According to r2SCAN, SrYCu₁₀ (Pmmm, no. 47) has a ratio of the second-largest to the largest principal plasma energy of 0.62, a fraction of incident solar radiation absorbed by a flat surface of 28 %, a luminous transmittance in daylight (200 nm film) of 0.00 %, a localized surface plasmon resonance quality factor −ε1/ε2 at 555 nm of 0.69, a reflectivity at 555 nm of 60 % and a reflectance contrast between polarisations at 555 nm of 20 points.

At the r2SCAN level, Y₂(CN₂)₃ (R3̄c, no. 167) shows a phononic thermal conductivity κph parallel to the crystallographic a axis at 300 K from the BTE at the r2SCAN level of 2.46 W m⁻¹ K⁻¹, a κ_lat,b (300 K, BTE, r2SCAN) of 2.46 W m⁻¹ K⁻¹, a lattice contribution to the c-axis thermal conductivity at 300 K from Boltzmann transport theory at the r2SCAN level of 3.92 W m⁻¹ K⁻¹, a Λ50 at 300 K (phonon BTE, r2SCAN) of 18.2 nm, a direction-averaged phonon thermal conductivity of the isotopically pure crystal at 300 K from the Boltzmann transport equation with r2SCAN of 2.95 W m⁻¹ K⁻¹ and a four-phonon scattering rate of heat-carrying phonons normalized to their total rate at 300 K (Boltzmann equation, r2SCAN functional) of 42.0 %.

At the HSE06 level, wurtz-stannite Cu₂HgSiS₄ (temperature: 300) shows a HSE06-BTE average κ_lat at 300 K with no isotope scattering of 1.82 W m⁻¹ K⁻¹, a relative weight of the four-phonon channel in the scattering of phonons that carry heat, from HSE06-based Boltzmann transport at 300 K of 23.3 % and a Λ at κ_cum/κL = 0.5 (HSE06 phonon BTE, 300 K) of 122.2 nm.

According to r2SCAN, the GdZnAl (112̄4) surface (P6₃/mmc, no. 194) has an E_vac − EF of 3.6 eV.

According to r2SCAN with the gap of G0W0@r2SCAN, with independent particles, SnS2 (Fd-3m) (gap: G0W0, wavelength: 248, period: 100, width: 30, height: 150) has a film refractive index at 248 nm of 3.51 and an optical constant k of the film at 248 nm of 0.85.

At the Boltzmann equation in r2SCAN level, NaYSe₂ (R3̄m, no. 166) (temperature: 300) shows a mean phonon thermal conductivity at 300 K calculated with the r2SCAN functional of 4.45 W m⁻¹ K⁻¹, a 300 K lattice thermal conductivity (LTC) in the lowest-κ direction from r2SCAN Boltzmann transport calculations of 1.74 W m⁻¹ K⁻¹, a κL anisotropy (max/min) at 300 K from the r²SCAN phonon BTE of 3.34, an average phonon linewidth-to-frequency ratio at 300 K from the Boltzmann transport equation with r2SCAN of 1.70 % and a coherence fraction κC/(κP + κC) at 300 K from r2SCAN BTE calculations of 3.00 %.

At the r2SCAN level, Fe₂₀Al₃B₆ (Fm3̄m, no. 225) shows a ρ of 6.84 g/cm³, a decomposition energy (negative if stable) of 32 meV/atom, a cohesive energy of 5.06 eV atom⁻¹ and a density of states at the Fermi energy of 0.49 per eV per atom.

At the r2SCAN level, inverse spinel Mg₂SnO₄ (Imma, no. 74) shows a total magnetic moment per atom of 0.0 μB/atom.

At the r2SCAN+U level, the Li₂CoO₂F (101̄2) surface (P3̄m1, no. 164) (no spin) shows a surface energy γ of 1.5 J/m^2.

According to r2SCAN+U, the Mg₇NiO₈ (001) surface (P4/mmm, no. 123) has a surface energy γ of 1.1 J/m^2.

According to r2SCAN, the Li₂CaSiO₄ (100) surface (I4̄2m, no. 121) has a surface energy γ of 1.2 J/m^2.

According to r2SCAN, HfNbP (Pnma, no. 62) has a rigidity modulus of 108 GPa and a Young's modulus E of 272 GPa.

At the r2SCAN level, the (100) surface of MgCd3S4 (Pmn21) shows a surface energy γ of 0.5 J/m^2.

At the r2SCAN level, Zr₂SiN (P6₃/mmc, no. 194) shows a K0 of 171 GPa.

At the a learned potential, harmonic, on a structure that the potential relaxed and DFT didn't level, Rb₂PbO₃ (Cmc2₁, no. 36) shows a lowest zone-center optical phonon frequency (MLIP, imaginary shown as negative) of 68 1/cm, a ML-potential frequency of the top Gamma-point phonon excluding the LO shift of 614 1/cm, a lowest cell-doubling zone-boundary phonon frequency (MLIP, imaginary modes shown as negative) of 30 1/cm, a MLIP minimum phonon frequency ω_min (negative if imaginary, otherwise 0) of 0 1/cm, a maximum phonon frequency (machine-learning potential) of 632 1/cm and a first moment of the normalised phonon DOS from a machine-learned potential of 222 1/cm.

According to r2SCAN, Sc6AsS3 (P21/m) has a formation energy of -1.6 eV atom⁻¹.

According to r2SCAN+rVV10, ScHf₂N₃ (C2/m, no. 12) has a formation energy of -2.1 eV atom⁻¹.

At the HSE06 level, Fe2(SO4)3 (P21/c) (remark: the magnetic order is undecided) shows a largest local moment of 4.10 μ_B, a saturation magnetization of 0.00 T and a lowest energy among non-FM spin configurations, referenced to FM of -14 meV per magnetic atom. Measurements on Fe2(SO4)3 (P21/c) find an ordered moment of 4.52 μB (monoclinic, for Fe, 4.2 K, both Fe sites constrained equal, powder neutron diffraction).

According to r2SCAN, with independent particles, L12 MnPd3 (Pm-3m) has an optical constant k of the film at 365 nm of 2.89 and a film refractive index at 365 nm of 2.11.

At the the Boltzmann equation for a metal (r2SCAN, scaled by Ziman's formula, with PBEsol's spin-orbit correction) level, SrMgZnSn2 (P4/nmm) shows a phonon-limited resistivity at 77 K from the Ziman formula (r2SCAN, including any spin-orbit correction) of 4.66 uOhm cm.

According to r2SCAN, Ba₃Sc₄O₉ (R3̄, no. 148) has a ρ of 5.30 g/cm³, a decomposition energy (negative if stable) of -15 meV/atom and a cohesive energy of 6.51 eV atom⁻¹.

At the r2SCAN, from the optical spectrum level, Ta₆W₅Fe (Immm, no. 71) shows an intraband plasma energy ħω_p of 5.15 eV.

At the PBEsol level, Ba₂ScAs₂ (Ibam, no. 72) shows a rigidity modulus of 16 GPa and a Young's modulus E of 43 GPa.

According to r2SCAN, the (10-11) surface of Zr2Fe3Si (P63/mmc) has a surface energy γ of 2.5 J/m^2.